CaMgSe2 (space group R3m) | DFT (PBEsol) | low-frequency dielectric constant: 14.2
wolframite-type MgWO4 (space group P2/c) | DFT (r2SCAN) | low-frequency dielectric constant: 13.3 [experiment: static permittivity 18 (298 K, eps11 component, 5-500 kHz)]
AgZn3InS5 (space group P1), under 1 GPa pressure | DFT (r2SCAN) | low-frequency dielectric constant: 8.7
CsNaMgO2 (space group C2/c) | DFT (PBEsol) | low-frequency dielectric constant: 12.4
In2AlP2As (space group Cm) | DFT (r2SCAN) | low-frequency dielectric constant: 12.0
TiSnO4 (space group I4_1md) | DFT (r2SCAN) (remark: doubtful: two programs disagree under PBEsol) | low-frequency dielectric constant: 98.3
NaLuPo2 (space group R-3m), +2.4% [11-20] uniaxial strain, lateral dimensions fixed | DFT (r2SCAN) | low-frequency dielectric constant: 16.2
GaGe3C3N (space group Pm) | DFT (PBEsol) | low-frequency dielectric constant: 11.2